First-principles data

formula	symmetry	system	functional	result
Sn3SiC4	P-43m	+0.5% biaxial strain in the (001) plane	RPBE	volume 15.3 Å³/atom
Si3GeSn2	Imm2, no. 44	+2% uniaxial strain parallel to [010]	GGA-PBE	theoretical band gap 0.00 eV
Pb7Ge3Sn4	R3m, no. 160	at 1.5 GPa	LAK	density of states within about 0.4 eV of the Fermi level 0.174 states/eV per atom
MoWNb2O8	C2/m, no. 12	-	GGA-PBEsol	density of states within about 0.4 eV of the Fermi level 0.473 states/eV per atom; spin polarisation near the Fermi level -1.82 %; largest spin moment on one atom 0.412 μB